Calculated properties

compound; symmetry; theory; lowest zone-center optical phonon frequency (negative if imaginary) [1/cm]
BAlN2; Pmn2_1, no. 31; DFT (PBEsol); 280.1
BiPTe2; P3m1, no. 156; PBE+D3(BJ); 22.47